DFT results

| compound | space group | case | method | remark | result | observed |
|---|---|---|---|---|---|---|
| chalcopyrite BeSiAs2 | I-42d, No. 122 | (110) slab, 11.3 Å thick film | MACE-MPA-0 (machine-learned potential) | - | surface energy σ 0.82 J/m2 | - |
| Fe2YSi2 | I4/mmm, No. 139 | (100) slab, 3.9 Å thick film | PBEsol | doubtful | mean nearest-neighbor separation 2.347 Å; slab thickness d between the centres of the outermost atoms 2.651 Å; smallest interatomic separation 2.277 Å | - |
| tetragonal RuSrO3 | I4/mcm, No. 140 | - | LDA | - | N(E) within ~0.4 eV of EF 0.726 states/eV per atom; spin polarization P close to the Fermi level -7.51 %; largest local magnetic moment (spin contribution) 0.643 Bohr magnetons | RuSrO3 (perovskite, Pnma): ordered moment 1.4 μB (for Ru, neutron diffraction) |
| In4Te2SeS | P3m1, No. 156 | Te_In⁰ center (site 1 of 4), 32-atom supercell, referenced to the pure elements | LDA | doubtful: it includes the strain energy of another functional's geometry | formation energy 2.09 eV | - |